| Compound | Space group | Functional | Result |
|---|---|---|---|
| YLaS2 | R-3m, no. 166 | r2SCAN | Drude plasma energy ħΩ_p 5.49 eV; Fermi velocity vF (rms) 7.53 ×10⁵ m/s; λ × ρ0 13.0 ×10⁻¹⁶ Ω m²; ωp,min 5.46 eV; maximum plasma frequency 5.55 eV; ρλ product along the best axis 12.4 ×10⁻¹⁶ Ω m² |
| BaPtBiAs | Cmcm | r2SCAN+rVV10 | Drude plasma energy ħΩ_p 3.39 eV; Fermi velocity vF (rms) 6.03 ×10⁵ m/s; λ × ρ0 28.2 ×10⁻¹⁶ Ω m²; ωp,min 1.82 eV; maximum plasma frequency 4.09 eV; ρλ product along the best axis 20.7 ×10⁻¹⁶ Ω m² |
| ZnCuMg5 | P4/mmm, no. 123 | r2SCAN | Drude plasma energy ħΩ_p 6.95 eV; Fermi velocity vF (rms) 10.4 ×10⁵ m/s; λ × ρ0 11.0 ×10⁻¹⁶ Ω m²; ωp,min 6.66 eV; maximum plasma frequency 7.09 eV; ρλ product along the best axis 10.6 ×10⁻¹⁶ Ω m² |
| ZnZr2C | R-3m, no. 166 | r2SCAN | Drude plasma energy ħΩ_p 3.71 eV; Fermi velocity vF (rms) 5.27 ×10⁵ m/s; λ × ρ0 19.1 ×10⁻¹⁶ Ω m²; ωp,min 2.87 eV; maximum plasma frequency 4.07 eV; ρλ product along the best axis 16.0 ×10⁻¹⁶ Ω m² |
| Bi6InMg7 | R3, no. 146 | r2SCAN+rVV10 | Drude plasma energy ħΩ_p 1.94 eV; Fermi velocity vF (rms) 3.58 ×10⁵ m/s; λ × ρ0 48.2 ×10⁻¹⁶ Ω m²; ωp,min 1.86 eV; maximum plasma frequency 2.09 eV; ρλ product along the best axis 41.3 ×10⁻¹⁶ Ω m² |
| ErH3 | Fm-3m, no. 225 | r2SCAN | Drude plasma energy ħΩ_p 1.60 eV; Fermi velocity vF (rms) 3.39 ×10⁵ m/s; λ × ρ0 78.4 ×10⁻¹⁶ Ω m² |
| Cu4RuZr5 | P4/mmm, no. 123 | r2SCAN | Drude plasma energy ħΩ_p 3.53 eV; Fermi velocity vF (rms) 3.83 ×10⁵ m/s; λ × ρ0 16.2 ×10⁻¹⁶ Ω m²; ωp,min 2.13 eV; maximum plasma frequency 4.06 eV; ρλ product along the best axis 12.4 ×10⁻¹⁶ Ω m² |
| CoHf2As2 | P63/mmc, no. 194 | r2SCAN | Drude plasma energy ħΩ_p 2.85 eV; Fermi velocity vF (rms) 4.45 ×10⁵ m/s; λ × ρ0 28.6 ×10⁻¹⁶ Ω m²; ωp,min 2.45 eV; maximum plasma frequency 3.51 eV; ρλ product along the best axis 18.5 ×10⁻¹⁶ Ω m² |